With DFT (r2SCAN), we obtain for lithium arsenide (Li3As) (P63/mmc, no. 194) a density of 2.49 g/cm³, an energy above competing phases of -115 meV/atom and a cohesive energy of 2.72 eV/atom. Experimentally, it has a density of 2.42 g/cm³ (hexagonal, calculated density).

With DFT (r2SCAN), we obtain for Nb2S (P4/nmm, no. 129) a density of 6.83 g/cm³, an energy above competing phases of 28 meV/atom, a cohesive energy of 6.04 eV/atom and a states at Fermi level of 0.70 per eV per atom.

With DFT (r2SCAN), we obtain for PdSbO4 (I41md) a density of 6.99 g/cm³, an energy above competing phases of -4 meV/atom, a cohesive energy of 4.05 eV/atom and a states at Fermi level of 0.12 per eV per atom.

With r²SCAN+U, we obtain for ZrTi3O8 (Cmmm, no. 65) a density of 4.55 g/cm³ and an energy above competing phases of 43 meV/atom.

With DFT (r2SCAN), we obtain for KScHBP2O9 (P-1, no. 2) a density of 2.79 g/cm³, an energy above competing phases of -10 meV/atom and a cohesive energy of 5.70 eV/atom.

With DFT (r2SCAN), we obtain for V72MnGe23N24 (Fmm2) a density of 6.73 g/cm³, an energy above competing phases of 19 meV/atom, a cohesive energy of 5.33 eV/atom and a states at Fermi level of 0.62 per eV per atom.

With DFT (r2SCAN), we obtain for NaPbBi2 (Cmm2, no. 35) a density of 8.75 g/cm³, an energy above competing phases of 35 meV/atom, a cohesive energy of 2.29 eV/atom and a states at Fermi level of 0.38 per eV per atom.

With DFT (r2SCAN), we obtain for AgCrHfS4 (Imma, no. 74) a density of 5.43 g/cm³, an energy above competing phases of 3 meV/atom and a cohesive energy of 4.70 eV/atom.

With DFT (r2SCAN), we obtain for Sc3VO6 (Ia-3, no. 206) a density of 4.07 g/cm³, an energy above competing phases of 21 meV/atom and a cohesive energy of 6.91 eV/atom.

With r²SCAN+rVV10, we obtain for La3SbS6 (P21, no. 4) a density of 4.52 g/cm³, an energy above competing phases of 44 meV/atom and a cohesive energy of 5.33 eV/atom.

With r²SCAN+rVV10, we obtain for Li2Sn2S3 (C2/m, no. 12) a density of 3.87 g/cm³, an energy above competing phases of 45 meV/atom and a cohesive energy of 3.67 eV/atom.

Calculations on HfNi4As2 (P42/mnm, no. 136) with DFT (r2SCAN) yield a density of 10.26 g/cm³, an energy above competing phases of 12 meV/atom, a cohesive energy of 4.89 eV/atom and a states at Fermi level of 0.84 per eV per atom.